Calculated properties

crystal & space group & system & method & remark & result & experimental value \\
\hline
NpS & Pm$\bar{3}$m, #221 & - & HSE & - & average DOS within approximately ±0.2 eV of the Fermi level 1.232 states/eV per atom; spin polarization near the Fermi level 93.61 %; largest on-site spin moment 4.119 μ_B & NpS (NaCl type, Fm-3m): ordered moment = 0.9 μB (for Np) \\
Fe4STe3 & P4mm & - & TPSS & - & average DOS within approximately ±0.2 eV of the Fermi level 0.735 states/eV per atom; spin polarization near the Fermi level 35.74 %; largest on-site spin moment 2.173 μ_B & - \\
Ta4Nb5 & P-3m1 & - & r²SCAN+SOC & - & average DOS within approximately ±0.2 eV of the Fermi level 1.336 states/eV per atom & - \\
Ca2Pt2In & C2/c & +1% biaxial strain in the (100) plane & HSE & - & average DOS within approximately ±0.2 eV of the Fermi level 0.279 states/eV per atom; strain-induced change in total energy 1.560 meV/atom; direction-averaged in-plane stress σ$_{ip}$ (positive for tension) 1.076 GPa & - \\
TaHf2S2Se4 & P3m1 & - & HSE & - & average DOS within approximately ±0.2 eV of the Fermi level 0.211 states/eV per atom & - \\
VCo$_2$Si$_2$ & I4/mmm, #139 & - & r²SCAN & doubtful: a missing or small moment may come from starting with too little spin, or none & average DOS within approximately ±0.2 eV of the Fermi level 0.581 states/eV per atom; VRH shear modulus G 87.04 GPa; Young's modulus E in the Hill approximation 228.7 GPa; C$_{11}$ 299.2 GPa; C$_{12}$ 149.6 GPa; C$_{13}$ 142.3 GPa & - \\
GeCSi$_6$ & Cmm2, #35 & - & GGA-PBEsol & - & average DOS within approximately ±0.2 eV of the Fermi level 0.069 states/eV per atom & - \\
CrGa2As2 & Ibam & on the lattice of CrGa2Sb2 & r²SCAN & - & average DOS within approximately ±0.2 eV of the Fermi level 0.358 states/eV per atom; spin polarization near the Fermi level 35.84 %; largest on-site spin moment 3.216 μ_B & - \\